DFT results

crystal & space group & case & theory & result \\
\hline
ZrCu2Zn & Fm-3m & neutral Zr vacancy, 32-atom cell & HSE06 & average DOS within approximately ±0.4 eV of the Fermi level 0.393 states/eV per atom \\
hexagonal Mn3Sn & P63/mmc & Au substituting for Sn, 1 in 6 & r²SCAN & average DOS within approximately ±0.4 eV of the Fermi level 0.720 states/eV per atom; spin polarization P close to the Fermi level -50.95 %; net μ$_{spin}$ per cell 69.33 μ_B; largest local spin magnetic moment μ$_{spin}$ 3.991 μ_B \\